Calculated properties

At the r²SCAN level, Sb migration by the vacancy mechanism in C in Fd-3m (path: the lowest for long-range travel, on C's site, paired with a vacancy of C, charge -1) (remark: depends on the cell's size; a rival form or path lies close; this method missed its lab check) shows a migration barrier at a hydrostatic volume change of -1.5% of 10.321 eV, a migration barrier at a hydrostatic volume change of +1.5% of 9.813 eV, a migration barrier at -2% biaxial strain in the (001) plane in the most favourable orientation of 9.831 eV, a migration barrier at +2% biaxial strain in the (001) plane in the most favourable orientation of 9.070 eV, a migration barrier at -1% strain under uniaxial stress along [110] in the most favourable orientation of 9.892 eV and a migration barrier at +1% strain under uniaxial stress along [110] in the most favourable orientation of 9.995 eV. At the GGA-PBEsol level, V_{N}-mediated S_{N} diffusion in WC-type TaN (path: the lowest for long-range travel within one plane) (remark: a rival form or path lies close; not checked against measurements) shows a migration barrier at a hydrostatic volume change of -1.5% of 4.592 eV, a migration barrier at a hydrostatic volume change of +1.5% of 4.455 eV, a migration barrier at -2% biaxial strain in the (001) plane of 4.656 eV, a migration barrier at +2% biaxial strain in the (001) plane of 4.360 eV, a migration barrier at -1% strain under uniaxial stress along [100] in the most favourable orientation of 4.461 eV and a migration barrier at +1% strain under uniaxial stress along [100] in the most favourable orientation of 4.453 eV. At the r²SCAN level, Ga migration by the vacancy mechanism in zinc-blende ZnS in F-43m (path: the lowest for long-range travel, on Zn's site, paired with a vacancy of Zn, charge -1) (remark: not checked against measurements) shows a migration barrier at a hydrostatic volume change of -1.5% of 1.586 eV, a migration barrier at a hydrostatic volume change of +1.5% of 1.651 eV, a migration barrier at -2% biaxial strain in the (001) plane in the most favourable orientation of 1.389 eV, a migration barrier at +2% biaxial strain in the (001) plane in the most favourable orientation of 1.533 eV, a migration barrier at -1% strain under uniaxial stress along [110] in the most favourable orientation of 1.545 eV and a migration barrier at +1% strain under uniaxial stress along [110] in the most favourable orientation of 1.605 eV.